Simulation summary

- ordered AlP0.5As0.5 [R3m], +2.4% (0001) biaxial strain, out-of-plane dimension fixed: PET-MAD-S 1.6 (machine-learned potential) (remark: without LO-TO splitting) highest optical phonon frequency at Γ 397 cm-1
- RhPtCuAl3 [Pmmm]: PET-OMAD-S (machine-learned potential) (remark: without LO-TO splitting) highest optical phonon frequency at Γ 375 cm-1